Computed values

With SG4, we obtain for Ni4Sn3In [Cm] a theoretical band gap Eg of 0.00 eV.
With DFT-r2SCAN, we obtain for Co2Ag2In3Sb3 [P3m1, No. 156] (-2.4% uniaxial strain along [1-100]) a cell parameter a of 4.133 angstrom, a unit-cell parameter c of 14.10 angstrom, a mass per unit volume of 8.176 g/cm3, a nearest-neighbor distance averaged over all atoms of 2.659 angstrom, a shortest In–X distance (X in the first shell) of 2.617 angstrom and a maximum first-shell bond length around indium of 3.164 angstrom.
With PBEsol+D3, we obtain for CdGa2ZnBa [I-4m2, No. 119] a theoretical band gap Eg of 0.00 eV.
With DFT-HSE06, we obtain for Ni3CoZr2Ge3 [Amm2, No. 38] a theoretical band gap Eg of 0.00 eV.